## orthorhombic TaTi3Mo4 (Pmmm, orthorhombic)
rSCAN results
density of states within about 0.2 eV of the Fermi level: 1.467 states/eV per atom

## orthorhombic Ba2Ag2In (Immm, orthorhombic)
HSEsol results
density of states within about 0.2 eV of the Fermi level: 0.582 states/eV per atom

## Ru3Zn (I4/mmm)
DFT-PBEsol results
density of states within about 0.2 eV of the Fermi level: 1.066 states/eV per atom
mean Fermi velocity: 3.866 10⁵ m/s
shear modulus (Hill average): 106.2 GPa
Young's modulus (Hill average): 282.1 GPa
elastic constant C11: 364.8 GPa
elastic constant C12: 252.1 GPa

## cubic Nb2CrMn (Fm-3m, cubic), -2% uniaxial strain parallel to [001]
SCAN+rVV10 results
density of states within about 0.2 eV of the Fermi level: 0.813 states/eV per atom
mean Fermi velocity: 4.176 10⁵ m/s
energy relative to the unstrained cell: 6.881 meV/atom
uniaxial stress, positive in tension: -7.857 GPa

## orthorhombic MoPt2 (Immm, orthorhombic), -1% uniaxial strain parallel to [100]
DFT-HSE06 results
density of states within about 0.2 eV of the Fermi level: 0.480 states/eV per atom
mean Fermi velocity: 6.609 10⁵ m/s
energy relative to the unstrained cell: 1.938 meV/atom
uniaxial stress, positive in tension: -4.333 GPa

## cubic TiAl7 (Fm-3m, cubic)
DFT-r2SCAN results
density of states within about 0.2 eV of the Fermi level: 0.605 states/eV per atom

## Pt5GeSi3 (Amm2), on the lattice of Pt5PdSi3
DFT-r2SCAN results
density of states within about 0.2 eV of the Fermi level: 0.310 states/eV per atom

## trigonal TcNiPdSe6 (P312, trigonal)
PBEsol+SOC results
remark: doubtful: a missing or small moment may come from starting with too little spin, or none
density of states within about 0.2 eV of the Fermi level: 0.849 states/eV per atom
largest spin moment on one atom: 0.058 μB
largest orbital moment on one atom, in size: 0.002 μB

## tetragonal NiCuSn4 (P4/mmm, tetragonal)
DFT-PBEsol results
density of states within about 0.2 eV of the Fermi level: 0.362 states/eV per atom

## tetragonal TiNbAu (P4/nmm, tetragonal), +2.4% uniaxial strain parallel to [100]
DFT-HSE06 results
density of states within about 0.2 eV of the Fermi level: 0.664 states/eV per atom
energy relative to the unstrained cell: 3.154 meV/atom
uniaxial stress, positive in tension: 2.807 GPa

## hexagonal Sc2TeSe (P63/mmc, hexagonal)
DFT-HSE06 results
density of states within about 0.2 eV of the Fermi level: 0.274 states/eV per atom

## monoclinic Bi2Te5 (C2/m, monoclinic)
rVV10 results
density of states within about 0.2 eV of the Fermi level: 0.219 states/eV per atom

## ZrTiN2 (P-6m2)
DFT-PBEsol results
density of states within about 0.2 eV of the Fermi level: 0.275 states/eV per atom
mean Fermi velocity: 4.300 10⁵ m/s
shear modulus (Hill average): 149.8 GPa
Young's modulus (Hill average): 379.7 GPa
elastic constant C11: 513.3 GPa
elastic constant C12: 153.5 GPa

## monoclinic ZrMoS4 (Pm, monoclinic), +1.5% (001) biaxial strain
DFT (LDA) results
density of states within about 0.2 eV of the Fermi level: 0.675 states/eV per atom
energy relative to the unstrained cell: 5.749 meV/atom
mean in-plane stress, positive in tension: 3.205 GPa

## YHfZr (P3m1)
DFT (LDA) results
density of states within about 0.2 eV of the Fermi level: 1.455 states/eV per atom
mean Fermi velocity: 3.091 10⁵ m/s

## orthorhombic NbCr2C2N (Amm2, orthorhombic), with the lattice vectors of NbW2C2N
optPBE-vdW results
density of states within about 0.2 eV of the Fermi level: 0.370 states/eV per atom

## hexagonal MgScRu (P-62m, hexagonal)
DFT-r2SCAN results
remark: doubtful
density of states within about 0.2 eV of the Fermi level: 0.486 states/eV per atom

## tetragonal Ba2MnZn2Sb2O2 (I4/mmm, tetragonal)
DFT-r2SCAN results
density of states within about 0.2 eV of the Fermi level: 0.045 states/eV per atom
spin polarisation near the Fermi level: 54.64 %
largest spin moment on one atom: 4.270 μB

## tetragonal BaMgAl (I4/mmm, tetragonal)
HSEsol results
density of states within about 0.2 eV of the Fermi level: 0.554 states/eV per atom
shear modulus (Hill average): 15.77 GPa
Young's modulus (Hill average): 39.71 GPa
elastic constant C11: 57.72 GPa
elastic constant C12: 12.44 GPa
elastic constant C13: 17.10 GPa

## C15 NaPt2 (Fd-3m)
DFT-r2SCAN results
remark: doubtful
density of states within about 0.2 eV of the Fermi level: 0.378 states/eV per atom

## eta-AuSn4 (Ccce, orthorhombic), +0.8% (010) biaxial strain
r2SCAN+SOC results
density of states within about 0.2 eV of the Fermi level: 0.417 states/eV per atom
energy relative to the unstrained cell: 0.824 meV/atom
mean in-plane stress, positive in tension: 0.545 GPa

## orthorhombic TiV2Ga3 (Cmmm, orthorhombic), +2.4% uniaxial strain parallel to [010]
DFT-HSE06 results
density of states within about 0.2 eV of the Fermi level: 0.313 states/eV per atom
energy relative to the unstrained cell: 3.079 meV/atom
uniaxial stress, positive in tension: 2.925 GPa

## orthorhombic TiMo3 (Immm, orthorhombic)
DFT-r2SCAN results
density of states within about 0.2 eV of the Fermi level: 0.620 states/eV per atom
mean Fermi velocity: 5.155 10⁵ m/s
Drude plasma energy (mean over directions): 6.197 eV
resistivity times mean free path, ρλ (mean over directions): 8.590 10⁻¹⁶ Ω m²

## cubic MgZrRhCu (F-43m, cubic)
DFT-r2SCAN results
density of states within about 0.2 eV of the Fermi level: 0.677 states/eV per atom
mean Fermi velocity: 4.872 10⁵ m/s
Drude plasma energy (mean over directions): 5.182 eV
resistivity times mean free path, ρλ (mean over directions): 9.076 10⁻¹⁶ Ω m²

## tetragonal LaNi2P2 (I4/mmm, tetragonal), +1% (001) biaxial strain
DFT-PBEsol results
density of states within about 0.2 eV of the Fermi level: 0.378 states/eV per atom
Drude plasma energy (mean over directions): 4.109 eV
Drude plasma energy (in the basal plane): 3.903 eV
Drude plasma energy (along c): 4.494 eV
resistivity times mean free path, ρλ (mean over directions): 14.82 10⁻¹⁶ Ω m²
resistivity times mean free path, ρλ (in the basal plane): 16.48 10⁻¹⁶ Ω m²

## orthorhombic Rh2Sn3Pb (Fmm2, orthorhombic), under an applied pressure of 12 GPa
DFT-r2SCAN results
density of states within about 0.2 eV of the Fermi level: 0.350 states/eV per atom

## rhombohedral Mg2InN (R-3m, rhombohedral)
DFT (LDA) results
density of states within about 0.2 eV of the Fermi level: 0.275 states/eV per atom
mean Fermi velocity: 5.438 10⁵ m/s

## A15 V3Ge (Pm-3n), +1.2% uniaxial strain along [110]
WC results
density of states within about 0.2 eV of the Fermi level: 1.546 states/eV per atom

## orthorhombic Cu2GeS3 (Imm2, orthorhombic), +2.4% uniaxial strain parallel to [001]
optB88-vdW results
density of states within about 0.2 eV of the Fermi level: 0.078 states/eV per atom

## tetragonal LaIr2B2C (I4/mmm, tetragonal)
vdW-DF-cx results
density of states within about 0.2 eV of the Fermi level: 0.399 states/eV per atom

## tetragonal La4Pd2Zn2BC (I4/mmm, tetragonal), +2.4% uniaxial strain parallel to [100]
DFT-r2SCAN results
density of states within about 0.2 eV of the Fermi level: 0.582 states/eV per atom
energy relative to the unstrained cell: 2.181 meV/atom
uniaxial stress, positive in tension: 1.226 GPa

## tetragonal Nb2Ni (I4/mcm, tetragonal), +1.6% (100) biaxial strain
DFT (LDA) results
density of states within about 0.2 eV of the Fermi level: 1.220 states/eV per atom